Calculated properties

Crystal	Case	Functional	Remark	Share of the named motion in the band [%]
Q³ α-cristobalite SiO2(101) surface (4.9 SiOH nm⁻²)	band of the rock of SiH3 bonded to O (2 modes per cell) at the reacting site after the step Hf-O-H* + SiH3(NiPr2) → Hf-O-SiH3* + HNiPr2 (earlier: HfCl4 binds at O-H and loses Cl as HCl, then H2O replaces the grafted group's Cl with OH, releasing HCl (three times)), 1.6 nm² surface cell	r2SCAN+rVV10	the product may have lower forms	78